DFT results

| crystal | symmetry | method | result |
|---|---|---|---|
| rhombohedral Cu3ErS3 | R-3 | the study of doping limits (r2SCAN, against HSE06's band edges) | n-type doping limit below the conduction-band bottom 1.487 eV; p-type doping limit above the valence-band top -0.12 eV |
| CdIn4As4Se | R3m | the study of doping limits (r2SCAN+rVV10, against HSE06's band edges) | n-type doping limit below the conduction-band bottom -0.60 eV; p-type doping limit above the valence-band top 0.16 eV; lower doping limit -0.60 eV |
| InSb-I | - | the study of doping limits (r2SCAN+rVV10, against HSE06's band edges) | n-type doping limit below the conduction-band bottom -0.76 eV; p-type doping limit above the valence-band top -0.76 eV; lower doping limit -0.76 eV |
| MgB9N | R-3m | the study of doping limits (r2SCAN, against HSE06's band edges) | n-type doping limit below the conduction-band bottom 0.04 eV; p-type doping limit above the valence-band top -0.57 eV; lower doping limit -0.57 eV |
| rhombohedral Se3TeZn4 | R3m | the study of doping limits (r2SCAN+rVV10, against HSE06's band edges) | n-type doping limit below the conduction-band bottom -0.09 eV; p-type doping limit above the valence-band top -0.86 eV |
| rhombohedral Ga2MgS2Se2 | R-3m | the study of doping limits (r2SCAN+rVV10, against HSE06's band edges) | n-type doping limit below the conduction-band bottom -0.14 eV; p-type doping limit above the valence-band top 0.61 eV |
| triclinic BiO4Zr | P-1 | the study of doping limits (r2SCAN, against HSE06's band edges) | n-type doping limit below the conduction-band bottom 1.02 eV; p-type doping limit above the valence-band top 1.04 eV |
| cubic BeTe4Zn3 | P-43m | the study of doping limits (r2SCAN+rVV10, against HSE06's band edges) | n-type doping limit below the conduction-band bottom 1.06 eV; p-type doping limit above the valence-band top -0.69 eV; lower doping limit -0.69 eV |
| rhombohedral BaI6K4 | R-3c | the study of doping limits (r2SCAN+rVV10, against HSE06's band edges) | n-type doping limit below the conduction-band bottom 0.33 eV |
| MgS4Sc2 thiospinel | - | the study of doping limits (r2SCAN, against HSE06's band edges) | n-type doping limit below the conduction-band bottom -0.24 eV; p-type doping limit above the valence-band top 0.41 eV; lower doping limit -0.24 eV |
| CdBr2 | P63mc | the study of doping limits (r2SCAN+rVV10, against HSE06's band edges) | n-type doping limit below the conduction-band bottom 0.28 eV; p-type doping limit above the valence-band top 0.51 eV |
| minrecordite (C2CaO6Zn) | - | the study of doping limits (r2SCAN, against HSE06's band edges) | n-type doping limit below the conduction-band bottom 2.02 eV |